Computed values

r2SCAN meta-GGA run on amorphous InGaZnO4, O atom (bonded to 3 Ga; 3.01 Å from the defect) at interstitial H (charge -1; as H on metal; nearest metals Zn at 1.6 Å, In at 1.9 Å, Zn at 2.6 Å, Ga at 3.0 Å and In at 3.3 Å) (remark: such values missed their lab check; a learned potential made the glass; usually not the lowest form at this charge) finished: quadrupole coupling C_Q of ¹⁷O = 5.14 MHz, field-gradient asymmetry η = 0.41